Computed values

- RuCo<sub>2</sub>Ni (#25): r2SCAN+rVV10 magnetization M 1.2 μB/atom
- VTaO4 (I-4m2), -1% biaxial strain in the (110) plane: PBE magnetization M 0.3 μB/atom
- Nb4CrCN4 (R3m): optB86b-vdW magnetization M 0.2 μB/atom
- Co6Pd (P-3m1), +1.5% biaxial strain in the (0001) plane, other dimensions held: PBEsol magnetization M 1.5 μB/atom
- Li<sub>2</sub>CrF<sub>6</sub> (#136): PBE+U magnetization M 0.2 μB/atom
- SrMn<sub>4</sub>AlO<sub>7</sub> (#36): PBE+U magnetization M 0.1 μB/atom
- Co (#225), (110) biaxial strain, ε = +0.5%: PBE magnetization M 1.6 μB/atom; vs experiment: unstrained Co (close-packed cubic, Fm-3m): saturation moment per atom = 1.7 μB
- Sr<sub>2</sub>CaRu<sub>3</sub>O<sub>9</sub> (#123): r²SCAN magnetization M 0.4 μB/atom